DFT results

K2Sb2HfS6 [P-3], Sb(i)[0], 33-atom cell by GGA-PBEsol -> greatest distance moved by any host atom 0.245 Å